Computed values

monoclinic Al₆As₅P (space group Cm); PET-OMat-S (machine-learned potential); mean atomic volume 23.1 Å^3/atom
InF3 (space group R-3c), Sn substituting for In, 12.5% Sn; DFT (PBE) (remark: doubtful); net μ_spin per cell 0.406 μ_B; largest single-site spin moment (m_max) 0.140 μ_B